Q: What does r2SCAN give for NaYbSiO4 (Pnma)?
A: The mean electron mass is 46.00 m_e.

Task: estimate the r2SCAN result for TlMgPS4 (No. 11).
Answer: energy above hull 32 meV/atom, cohesive energy 3.47 eV/atom, density 3.94 g/cm³ and formation energy with spin-orbit coupling -0.735 eV/atom